Calculated properties

Calculations on the Ti-O pair (Ti_Hf–O_i) in hafnium(IV) oxide (HfO2) (space group Pca21) (charge -1, spin 1/2, about C1 symmetry, nucleus: O with 3 Hf at 2.06 to 2.15 Å, 2.44 Å from the atom with the most spin) with r2SCAN on HSE06 geometries (remark: this charge is never the stable one; the electron may be partly the host's own; in a test radical the isotropic part was over 25% off the all-electron value) yield an a_iso(¹⁷O) of -9.51 MHz and a ¹⁷O anisotropic hfi parameter (A∥ − a)/2 of -7.63 MHz.
Calculations on C on Al's site next to Ge on Al's site in α-Al2O3 (space group R-3c) (charge +1, spin 1/2, about C3 symmetry, nucleus: O with 4 Al at 1.84 to 1.97 Å, 2.57 Å from the atom with the most spin, mean of 3 alike) with HSE06 hybrid DFT yield an a_iso(¹⁷O) of -6.77 MHz, a ¹⁷O anisotropic hfi parameter (A∥ − a)/2 of -2.75 MHz, a ¹⁷O nuclear quadrupole coupling e²Qq/h of 2.49 MHz, an asymmetry parameter η of 0.52, a site spin magnetisation (Voronoi-cell integration) of 0.018 electrons and a site-projected net spin of s character (PAW sphere) of 0.001 electrons.